First-principles data

Crystal; System; Functional; Remark; Electron barrier Φe at the interface with negative bound polarization charge [eV]; Electron injection barrier at the electrode to which the polarization points [eV]; Schottky barrier for holes ΦBp (P away from the contact) [eV]; EF − EV at the interface that the polarisation points towards [eV]
(111)-oriented polar orthorhombic Hf0.5Zr0.5O2 (space group Pca2_1) between short-circuited (0001)-oriented ruthenium electrodes; 6 cation planes thick, ordered alloy, hcp Ru strained to fit the film, abrupt single-domain model, polarization counted from cubic fluorite, with 1/2 O removed and 1/2 N added for each outermost cation at its top interface, polarized toward the top interface; r²SCAN+rVV10; the same calculation in HSE06 missed its lab check; 1.78; 1.62; 2.81; 2.97
(001)-oriented polar orthorhombic Hf0.5Zr0.5O2 (space group Pca2_1) between short-circuited (110)-oriented tungsten electrodes; 8 cation planes thick, ordered alloy, bcc W strained to fit the film, abrupt single-domain model, polarization counted from cubic fluorite, with 1/2 O added and 1/2 H added for each outermost cation at its top interface, polarized toward the top interface; RPBE on r²SCAN+rVV10 geometries; the same calculation in HSE06 missed its lab check; 1.37; 1.45; 2.79; 2.70